DFT results

SSeTe₂V₂ (P3m1) by rev-vdW-DF2 → net moment 0.28 μB per atom
CuNdO₂ (I4₁/amd) by PBE → net moment 0.73 μB per atom
T′-CuO₄Sm₂ (I4/mmm) by WC → net moment 1.40 μB per atom
SrBaRu2O6 (I-42m) by LDA → net moment 0.31 μB per atom
As₂InTi (P3m1) by PBEsol → net moment 0.17 μB per atom
Cr2TeO6 (P42/mnm), +1.5% biaxial strain in the (001) plane by r²SCAN (remark: not the ground state) → net moment 0.67 μB per atom
CuFeGe₂O₆ (C222) by PBE+U → net moment 0.50 μB per atom
Li6MnV2F18 (P1) by PBE+U → net moment 0.11 μB per atom
Hf₂N₃V (Immm), AFM stacking of FM (001) layers by r²SCAN → net moment 0.00 μB per atom
Fe₄STe₃ (Pmm2), +2% biaxial strain in (100), no Poisson relaxation by BLYP (remark: doubtful: it relaxed to a cell whose proportions differ from the given one's by over 8%) → net moment 1.42 μB per atom
SbSe₄V (P6̄m2) by MS2 → net moment 0.17 μB per atom
Ni2MnGa (Fm-3m) by PBEsol → net moment 0.99 μB per atom [expt.: saturation moment per atom = 1.04 μB (L21, spontaneous magnetisation at 4.2 or 5 K)]